Computed values

Sc2MnAlC in No. 123 by DFT (PBEsol) (remark: doubtful: the cell and its end members may not have kept one structure) -> Mn3AlC–Sc3AlC mixing energy (Pm-3m endmembers as reference) 12.42 meV/atom